{"formula": "Mn2Fe3VO8", "sg": "C2/m", "xc": "r²SCAN+U", "net magnetization [μ_B/atom]": 0.5}
{"formula": "Ca2TaN3", "sg": "Cmc21", "xc": "PBE", "net magnetization [μ_B/atom]": 0.0}
{"formula": "HfAuAl", "sg": "F-43m", "xc": "PBE", "net magnetization [μ_B/atom]": 0.0}
{"formula": "NbSeI", "sg": "F-43m", "xc": "rev-vdW-DF2", "remark": "the magnetic order is undecided", "net magnetization [μ_B/atom]": 0.2}
{"formula": "BaIn4", "sg": "I4/mmm", "xc": "r2SCAN", "net magnetization [μ_B/atom]": 0.0}
{"formula": "USi2B2", "sg": "P4/mmm", "xc": "r2SCAN", "net magnetization [μ_B/atom]": 0.0}
{"formula": "LiInHfO4", "sg": "Imma", "xc": "r2SCAN", "net magnetization [μ_B/atom]": 0.0}
{"formula": "YCoGa4", "sg": "Cmcm", "xc": "r2SCAN", "net magnetization [μ_B/atom]": 0.0}
{"formula": "rock salt silver chloride", "xc": "HSE06", "net magnetization [μ_B/atom]": 0.0}
{"formula": "CeFe4Pd11", "sg": "C2/m", "xc": "PBE", "net magnetization [μ_B/atom]": 0.0}
{"formula": "RaVN2F4", "sg": "I-4m2", "xc": "HSE06", "net magnetization [μ_B/atom]": 0.0}
{"formula": "ordered Zr0.25Ti0.75H", "sg": "Fm-3m", "xc": "r2SCAN", "net magnetization [μ_B/atom]": 0.0}